First-principles data

Within r2SCAN, monoclinic Ba₄Bi₂Sb₂O₁₁ (Pm) is found to have a calculated energy band gap of 1.18 eV.